Calculated properties

CS$_{2}$ (carbon bisulfide) (P4$_{2}$/mnm) was studied in GW (G0W0 from HSE06), where its calculated energy band gap equals 5.70 eV.
Within rev-vdW-DF2, InGeTe3 (P-31m) (remark: doubtful: the gap is so narrow that the bands may be inverted) is found to have a reciprocal of the direction-averaged inverse hole effective mass of 0.233 m_e.